Simulation summary

crystal  symmetry  theory  computed minimum vertical gap between the valence and conduction bands [eV]
K2ZnCoF6  P4/mmm  HSE06  5.11